Simulation summary

* EuMn2Sb2 (P-3m1): r2SCAN+rVV10 plasma frequency 0.60 eV, rms Fermi velocity 1.90 ×10⁵ m/s, resistivity times mean free path 272 ×10⁻¹⁶ Ω m², lowest plasma frequency 0.44 eV, highest plasma frequency 0.66 eV, resistivity times mean free path along best axis 229 ×10⁻¹⁶ Ω m²
* Sc3Sn5 (Fddd, #70): r2SCAN plasma frequency 2.67 eV, rms Fermi velocity 3.94 ×10⁵ m/s, resistivity times mean free path 29.0 ×10⁻¹⁶ Ω m², lowest plasma frequency 2.54 eV, highest plasma frequency 2.84 eV, resistivity times mean free path along best axis 26.5 ×10⁻¹⁶ Ω m²
* Au5CaPd2 (Pbam, #55): r2SCAN plasma frequency 4.76 eV, rms Fermi velocity 8.05 ×10⁵ m/s, resistivity times mean free path 18.6 ×10⁻¹⁶ Ω m², lowest plasma frequency 4.34 eV, highest plasma frequency 4.99 eV, resistivity times mean free path along best axis 16.6 ×10⁻¹⁶ Ω m²
* PSr2Zn (Amm2, #38): r2SCAN+rVV10 plasma frequency 2.30 eV, rms Fermi velocity 4.14 ×10⁵ m/s, resistivity times mean free path 40.5 ×10⁻¹⁶ Ω m², lowest plasma frequency 0.90 eV, highest plasma frequency 3.78 eV, resistivity times mean free path along best axis 16.0 ×10⁻¹⁶ Ω m²
* Fe2Te4V (C2/m, #12): r2SCAN plasma frequency 1.45 eV, rms Fermi velocity 2.05 ×10⁵ m/s, resistivity times mean free path 54.4 ×10⁻¹⁶ Ω m², lowest plasma frequency 0.43 eV, highest plasma frequency 1.95 eV, resistivity times mean free path along best axis 35.7 ×10⁻¹⁶ Ω m²
* MoPt2GeSi2 (Pmc21): r2SCAN plasma frequency 3.50 eV, rms Fermi velocity 6.05 ×10⁵ m/s, resistivity times mean free path 25.3 ×10⁻¹⁶ Ω m², lowest plasma frequency 2.51 eV, highest plasma frequency 3.99 eV, resistivity times mean free path along best axis 20.6 ×10⁻¹⁶ Ω m²
* Cr2F12Rb (P1, #1): r2SCAN+U+rVV10 plasma frequency 0.36 eV, rms Fermi velocity 0.35 ×10⁵ m/s, resistivity times mean free path 142 ×10⁻¹⁶ Ω m², lowest plasma frequency 0.24 eV, highest plasma frequency 0.47 eV, resistivity times mean free path along best axis 82.6 ×10⁻¹⁶ Ω m²
* NbScW4 (F-43m, #216): r2SCAN plasma frequency 4.55 eV, rms Fermi velocity 6.47 ×10⁵ m/s, resistivity times mean free path 16.6 ×10⁻¹⁶ Ω m²
* YCu3Si2 (C2/m): r2SCAN plasma frequency 4.05 eV, rms Fermi velocity 6.19 ×10⁵ m/s, resistivity times mean free path 19.7 ×10⁻¹⁶ Ω m², lowest plasma frequency 3.31 eV, highest plasma frequency 4.69 eV, resistivity times mean free path along best axis 15.6 ×10⁻¹⁶ Ω m²
* CuLa2 (Cmcm, #63): r2SCAN plasma frequency 3.66 eV, rms Fermi velocity 3.51 ×10⁵ m/s, resistivity times mean free path 14.0 ×10⁻¹⁶ Ω m², lowest plasma frequency 2.99 eV, highest plasma frequency 4.19 eV, resistivity times mean free path along best axis 10.8 ×10⁻¹⁶ Ω m²
* NpSbTe4 (C2/m, #12): r2SCAN+rVV10 plasma frequency 2.38 eV, rms Fermi velocity 4.42 ×10⁵ m/s, resistivity times mean free path 40.6 ×10⁻¹⁶ Ω m², lowest plasma frequency 1.54 eV, highest plasma frequency 2.80 eV, resistivity times mean free path along best axis 30.7 ×10⁻¹⁶ Ω m²
* C5Nb2Ta4 (C2/m, #12): r2SCAN plasma frequency 3.82 eV, rms Fermi velocity 4.63 ×10⁵ m/s, resistivity times mean free path 17.1 ×10⁻¹⁶ Ω m², lowest plasma frequency 3.31 eV, highest plasma frequency 4.12 eV, resistivity times mean free path along best axis 14.6 ×10⁻¹⁶ Ω m²
* NiPd5Ti6 (C2/m, #12): r2SCAN plasma frequency 3.93 eV, rms Fermi velocity 3.38 ×10⁵ m/s, resistivity times mean free path 11.5 ×10⁻¹⁶ Ω m², lowest plasma frequency 3.43 eV, highest plasma frequency 4.20 eV, resistivity times mean free path along best axis 9.88 ×10⁻¹⁶ Ω m²
* Ba3Fe3O8 (Amm2, #38): r2SCAN+U plasma frequency 0.20 eV, rms Fermi velocity 0.70 ×10⁵ m/s, lowest plasma frequency 0.01 eV, highest plasma frequency 0.24 eV, resistivity times mean free path along best axis 616 ×10⁻¹⁶ Ω m², spin polarisation of current 100 %
* Ru2TiSi (P4/mmm): r2SCAN plasma frequency 1.48 eV, rms Fermi velocity 5.23 ×10⁵ m/s, resistivity times mean free path 126 ×10⁻¹⁶ Ω m², lowest plasma frequency 1.42 eV, highest plasma frequency 1.50 eV, resistivity times mean free path along best axis 125 ×10⁻¹⁶ Ω m²
* Au5BaGe2 (Immm, #71): r2SCAN plasma frequency 4.28 eV, rms Fermi velocity 7.08 ×10⁵ m/s, resistivity times mean free path 20.3 ×10⁻¹⁶ Ω m², lowest plasma frequency 3.75 eV, highest plasma frequency 4.79 eV, resistivity times mean free path along best axis 17.1 ×10⁻¹⁶ Ω m²
* NPdZr6 (P-1, #2): r2SCAN plasma frequency 2.62 eV, rms Fermi velocity 2.42 ×10⁵ m/s, resistivity times mean free path 18.8 ×10⁻¹⁶ Ω m², lowest plasma frequency 2.20 eV, highest plasma frequency 2.98 eV, resistivity times mean free path along best axis 15.4 ×10⁻¹⁶ Ω m²
* Ca2Ga4Pt3Rh (P-4m2, #115): r2SCAN plasma frequency 4.26 eV, rms Fermi velocity 6.02 ×10⁵ m/s, resistivity times mean free path 17.2 ×10⁻¹⁶ Ω m², lowest plasma frequency 3.70 eV, highest plasma frequency 4.52 eV, resistivity times mean free path along best axis 15.0 ×10⁻¹⁶ Ω m²
* AlCo6Si (P4/mmm, #123): r2SCAN plasma frequency 5.96 eV, rms Fermi velocity 6.07 ×10⁵ m/s, resistivity times mean free path 10.9 ×10⁻¹⁶ Ω m², lowest plasma frequency 5.73 eV, highest plasma frequency 6.07 eV, resistivity times mean free path along best axis 10.6 ×10⁻¹⁶ Ω m²
* La2Ni4InAl (P-3m1): r2SCAN plasma frequency 4.33 eV, rms Fermi velocity 4.43 ×10⁵ m/s, resistivity times mean free path 12.4 ×10⁻¹⁶ Ω m², lowest plasma frequency 3.30 eV, highest plasma frequency 4.76 eV, resistivity times mean free path along best axis 10.7 ×10⁻¹⁶ Ω m²
* Ti4MoIr5 (P4/mmm): r2SCAN plasma frequency 5.41 eV, rms Fermi velocity 4.52 ×10⁵ m/s, resistivity times mean free path 8.64 ×10⁻¹⁶ Ω m², lowest plasma frequency 4.97 eV, highest plasma frequency 5.62 eV, resistivity times mean free path along best axis 7.71 ×10⁻¹⁶ Ω m²
* AlNb5W4 (P4/mmm, #123): r2SCAN plasma frequency 4.39 eV, rms Fermi velocity 5.41 ×10⁵ m/s, resistivity times mean free path 15.0 ×10⁻¹⁶ Ω m², lowest plasma frequency 3.08 eV, highest plasma frequency 4.92 eV, resistivity times mean free path along best axis 12.4 ×10⁻¹⁶ Ω m²
* Ba2SrCaPt (P4/mmm): r2SCAN plasma frequency 2.69 eV, rms Fermi velocity 4.08 ×10⁵ m/s, resistivity times mean free path 30.5 ×10⁻¹⁶ Ω m², lowest plasma frequency 2.61 eV, highest plasma frequency 2.84 eV, resistivity times mean free path along best axis 26.9 ×10⁻¹⁶ Ω m²
* Pt6RhZr (P4/mmm, #123): r2SCAN plasma frequency 4.42 eV, rms Fermi velocity 3.67 ×10⁵ m/s, resistivity times mean free path 10.8 ×10⁻¹⁶ Ω m², lowest plasma frequency 4.21 eV, highest plasma frequency 4.52 eV, resistivity times mean free path along best axis 10.7 ×10⁻¹⁶ Ω m²